| formula | symmetry | system | theory | remark | result |
|---|---|---|---|---|---|
| ZrSiO$_4$ | I4$_1$/amd | nitrogen–nitrogen defect pair (NO–NO), charge +1, spin 1/2, about C1 symmetry | PBEsol on HSE06 geometries | a lower, rearranged state exists | N↑ − N↓ summed over all N atoms 0.78 electrons; N↑ − N↓ summed over all O atoms 0.13 electrons; N↑ − N↓ summed over all Si atoms 0.04 electrons; N↑ − N↓ summed over all Zr atoms 0.05 electrons |
| cubic Y$_2$O$_3$ | - | nitrogen–nitrogen defect pair (NO–NO), charge +2, spin 1, about C2 symmetry | DD-PBE0 on HSE06 geometries | - | N↑ − N↓ summed over all N atoms 1.72 electrons; N↑ − N↓ summed over all O atoms 0.09 electrons; N↑ − N↓ summed over all Y atoms 0.18 electrons |